LDA gives In$_3$Al in I4/mmm (remark: doubtful: the cell and its end members may not have kept one structure) a mixing enthalpy (reference states: In and Al, both in space group I4/mmm) of 102.1 meV per atom.